Relaxed structures from a DFT study of the reaction Ru(acac)2(CO)2* → Ru(acac)(CO)2* + acac* on Ru(10-15) precovered with 5.9 O per nm²

They can include metastable forms and reference structures, such as a clean host or a free molecule. Learned potentials proposed many of the starting structures, and made any amorphous part.

A slab (O10Ru100), relaxed in rev-vdW-DF2 with the first 50 atoms held:
110
Lattice="14.2115 0 0 -6.4626 11.9131 0 0 0 27.5" pbc="T T F"
Ru 7.378 0.919 6
Ru 6.086 3.301 6
Ru 4.793 5.684 6
Ru 3.501 8.067 6
Ru 2.208 10.449 6
Ru 0.273 0.148 6.134
Ru -1.02 2.53 6.134
Ru -2.312 4.913 6.134
Ru -3.605 7.296 6.134
Ru -4.897 9.678 6.134
Ru 4.793 1.058 6.803
Ru 3.501 3.441 6.803
Ru 2.208 5.824 6.803
Ru 0.916 8.206 6.803
Ru -0.377 10.589 6.803
Ru 11.899 0.287 6.937
Ru 10.607 2.67 6.937
Ru 9.314 5.053 6.937
Ru 8.022 7.435 6.937
Ru 6.729 9.818 6.937
Ru 2.208 1.198 7.607
Ru 0.916 3.581 7.607
Ru -0.377 5.963 7.607
Ru -1.669 8.346 7.607
Ru -2.962 10.729 7.607
Ru 9.314 0.427 7.741
Ru 8.022 2.81 7.741
Ru 6.729 5.192 7.741
Ru 5.437 7.575 7.741
Ru 4.144 9.957 7.741
Ru -0.377 1.338 8.41
Ru -1.669 3.72 8.41
Ru -2.962 6.103 8.41
Ru -4.254 8.485 8.41
Ru -5.547 10.868 8.41
Ru 6.729 0.567 8.544
Ru 5.437 2.949 8.544
Ru 4.144 5.332 8.544
Ru 2.852 7.714 8.544
Ru 1.559 10.097 8.544
Ru 11.25 1.477 9.214
Ru 9.957 3.86 9.214
Ru 8.665 6.242 9.214
Ru 7.372 8.625 9.214
Ru 6.08 11.008 9.214
Ru 4.144 0.706 9.348
Ru 2.852 3.089 9.348
Ru 1.559 5.471 9.348
Ru 0.267 7.854 9.348
Ru -1.026 10.237 9.348
Ru 8.651 1.607 9.998
Ru 7.378 4.002 10.024
Ru 6.071 6.371 10.001
Ru 4.806 8.76 10.027
Ru 3.495 11.156 10.033
Ru 1.56 0.839 10.1
Ru 0.272 3.227 10.117
Ru -1.013 5.625 10.141
Ru -2.307 8.004 10.121
Ru -3.612 10.385 10.114
Ru 6.097 1.782 10.78
Ru 4.795 4.144 10.795
Ru 3.47 6.5 10.807
Ru 2.203 8.909 10.797
Ru 0.911 11.297 10.778
Ru 9.296 8.114 10.933
Ru 8.001 10.525 10.939
Ru 13.128 0.975 10.983
Ru 11.849 3.345 10.955
Ru 10.581 5.731 10.952
Ru 3.461 1.88 11.623
Ru 2.148 4.276 11.607
Ru 0.89 6.636 11.608
Ru -0.407 9.033 11.641
Ru -1.705 11.382 11.628
Ru 7.968 5.895 11.718
Ru 6.713 8.221 11.728
Ru 10.644 1.161 11.81
Ru 9.367 3.568 11.789
Ru 5.44 10.591 11.801
Ru 0.958 2.004 12.292
Ru -3.008 9.225 12.311
Ru -4.253 11.575 12.308
Ru -0.299 4.424 12.35
Ru 5.396 6.055 12.444
Ru -1.622 6.881 12.351
Ru 4.13 8.437 12.481
Ru 7.998 1.122 12.655
Ru 6.607 3.691 12.674
Ru 2.845 10.777 12.686
Ru 8.639 9.383 13.103
Ru 5.45 1.433 13.226
Ru 11.324 4.618 13.176
Ru 9.901 6.968 13.208
Ru 0.281 10.944 13.225
Ru 7.514 11.665 13.189
Ru 12.614 2.179 13.321
Ru 4.19 3.739 13.298
Ru 1.51 8.633 13.304
O 8.352 2.979 13.378
Ru 2.877 6.171 13.361
O 9.727 0.648 13.531
O 8.103 7.539 13.622
O 4.522 10.082 13.568
O -1.217 3.927 14.043
O -2.621 6.438 14.012
O 12.753 0.627 14.342
O 5.75 2.988 14.414
O 3.379 4.84 14.612
O 1.9 7.391 14.575
